DFT results

With r²SCAN, we obtain for orthorhombic TiTa2Rh3 (Cmmm) a Ti local moment of 0.10 μ_B.

Calculations on monoclinic Rb2CdZn2O4 (C2/m) with HSE06 yield a calculated Eg (direct) of 2.62 eV and a calculated fundamental gap including spin–orbit effects of 2.58 eV.

With r²SCAN, we obtain for tetragonal TiRh4Zn2In (P4/mmm) a real part of the relative permittivity at 633 nm of 7.8 and an imaginary part of the dielectric function at 633 nm of 26.

With HSE06, we obtain for Cs2Pm2PaSe6 (C2/m) (remark: 4f levels left out) a calculated Eg (direct) of 2.02 eV.